| formula | symmetry | case | theory | remark | result |
|---|---|---|---|---|---|
| reaction Ru(CH3C(CH)CHC(CH2)CH3)* → Ru* + CH3C(CH)CHC(CH2)CH3* on Ru(10-15) precovered with 13.3 O per nm² | - | in-plane cell area 1.35 nm² | harmonic transition-state theory on rev-vdW-DF2 | this method missed its lab check on clean surfaces' barriers; the layer rearranges into a higher form than its reference, and a lower one may exist; the search may have missed a lower arrangement of the layer | log10(k_f/s⁻¹) at 200 °C -39.2; log10(k_f/s⁻¹) at 300 °C -30.1; log10(k_f/s⁻¹) at 400 °C -23.6; log10 k_b (s⁻¹ per site, unit coverages) at 300 °C -24.2 |
| 4-layer stack of MoSi2N4 in AbBcBbA CaAbAaC AbBcBbA BcCaCcB stacking | - | sites labeled bottom to top, uppercase for anions and lowercase for cations | LDA | not checked against measurements | computed E_g 1.4 eV |
| Au | #225 | suspended (111)-oriented film, 1.19 nm in thickness,, 5 atomic planes, ordered array of 6.8 H adatoms per nm² on the upper surface, at 300 K, current flow in the [10-1] direction, resolved by projecting onto atom-centered spheres | r2SCAN | the adsorbed layer is unstable against desorbing as molecules | proportion of the total ballistic conductance G_bal in the hydrogen adlayer 1.0 %; layer-resolved ballistic conductance fraction (layer 1 from the top) 18.7 %; layer-resolved ballistic conductance fraction (layer 2 from the top) 19.4 %; layer-resolved ballistic conductance fraction (layer 3 from the top) 19.8 %; layer-resolved ballistic conductance fraction (layer 4 from the top) 19.7 %; layer-resolved ballistic conductance fraction (layer 5 from the top) 21.5 % |
| short-circuited Ag(110)/Hf0.5Zr0.5O2(001)/Ag(110) capacitor with a polar Pca2_1 film | - | cation-ordered monodomain film of 8 cation layers, fcc Ag electrodes strained to the film lattice, sharp interfaces, P relative to cubic fluorite, layer index increasing along P | r2SCAN+rVV10 | not checked against measurements; the electrode is strained by up to 6.8%; an electrode reconstructed | DOS at the Fermi level in cation layer 1 0.0026 per eV per cation; DOS at the Fermi level in cation layer 2 0.00018 per eV per cation; DOS at the Fermi level in cation layer 3 1.5e-05 per eV per cation; DOS at the Fermi level in cation layer 4 2e-06 per eV per cation; DOS at the Fermi level in cation layer 5 1.2e-05 per eV per cation; DOS at the Fermi level in cation layer 6 0.00017 per eV per cation |
| w-AlN | - | nearest-neighbor Zn_Al–Be_Al pair, charge +1, spin 3/2, about Cs symmetry, nucleus: N with 1 Be at 1.77 Å, 2 Al at 1.92 Å and 1 Zn at 2.17 Å, 3.11 Å from the atom with the most spin | r2SCAN on HSE06 geometries | a lower, rearranged state exists; a state with opposed spins is lower; the ground state is unsure; in a test radical the isotropic part was over 25% off the all-electron value | ¹⁴N isotropic hyperfine coupling constant 11.7 MHz; axial part b of the ¹⁴N hyperfine interaction (A∥ = a_iso + 2b) 8.90 MHz |
| gaseous RhCl(CO)2 | - | name: dicarbonylchlororhodium | G0W0@ωB97X-D3(BJ)//ωB97X-D3(BJ) | not checked against measurements | electron binding energy of occupied level 7, numbered downward from the highest with degenerate levels taken together 12.5 eV; electron binding energy of occupied level 8, numbered downward from the highest with degenerate levels taken together 16.8 eV; electron binding energy of occupied level 9, numbered downward from the highest with degenerate levels taken together 17.0 eV; electron binding energy of occupied level 10, numbered downward from the highest with degenerate levels taken together 17.1 eV; electron binding energy of occupied level 11, numbered downward from the highest with degenerate levels taken together 17.5 eV; electron binding energy of occupied level 12, numbered downward from the highest with degenerate levels taken together 20.0 eV |
| 4H-SiC | P63mc | B on C's site next to P on Si's site, 4H polytype, charge 0, C3v symmetry | PBEsol at r2SCAN's lattice | - | average P–C bond length over 3 bonds to the defect P 1.834 Å; B-P bond distance at the defect site 1.848 Å |
| initially bare diamond(100), with symmetric dimers (2×1), after adsorbing 7.9 HF per nm² | - | reaction HF(g) → HF(surface, split or whole), surface area of 1.01 nm² per cell | rev-vdW-DF2//r2SCAN+rVV10 | r2SCAN+rVV10 missed its lab check on metals; r2SCAN+rVV10's magnetism here may be an artefact | coverage-averaged reaction energy, 0 → this coverage -3.05 eV; mean energy of reaction for raising the coverage from 4.0 per nm² to this value -3.02 eV |